Within LAK on r2SCAN geometries, a Zn atom (with a share of the trapped electrons; neighbours O at 1.96 and 2.01 Å; nearest metal Ga at 2.51 Å; 1.53 Å from the defect) at an O vacancy (charge 0; the missing O was bonded to 1 In, 2 Ga and 1 Zn; nearest metals Zn at 1.5 Å, Ga at 1.7 Å, Ga at 2.3 Å, In at 2.4 Å and Ga at 3.7 Å) in a-InGaZnO₄ (low density, 5.53 g/cc) (remark: such values missed their lab check; a learned potential made the glass) is found to have a QCC C_Q for Zn-67 of 35.0 MHz and an electric field gradient asymmetry parameter of 0.37.